Calculated properties

Calculations on mercury replacing aluminum (Hg_Al) (site 1 of 2) in D022 TaAl3 (1 in 27) with HSE06 yield a substitution energy E_sub of 1.5 eV.
With r2SCAN+SOC, we obtain for the La2PtPd(11-20) surface in R-3m (6.3 Å film) a vacuum work function of 3.0 eV.